First-principles data

compound, system, method, remark, ¹⁷O quadrupolar coupling constant C_Q [MHz]
underdense amorphous InGaZnO4 of density 4.75 g/cm³, "O atom (bonded to 2 In and 1 Ga; 3.41 Å from the defect) at an O vacancy holding one H (charge +1; as H on metal; the missing O was bonded to 3 In; nearest metals In at 2.0 Å, In at 2.2 Å, In at 2.3 Å, Ga at 3.2 Å and Zn at 3.6 Å)", LAK on r2SCAN geometries, such values missed their lab check; a learned potential made the glass, 4.99